Simulation summary

monoclinic ZrO$_{2}$($\bar{1}$11), hydroxylated (4.5 bridging OH per nm²), tetrakis(dimethylamido)zirconium adsorbed on a full inhibitor layer of bis(dimethylamino)dimethylsilane (bound by SiMe2(NMe2)2 + H* → SiC4H12N* + C2H7N; 2.3 per nm²), 1.33 nm² periodic slab model | r2SCAN+rVV10 (remark: the reference layer relaxed to a lower form) | shortest distance from the molecule's N to an inhibitor's H 2.51 Å | height of the precursor's Zr above the undisturbed layer's top heavy atom 3.4 Å | net Bader charge of the adsorbed molecule 0.01 e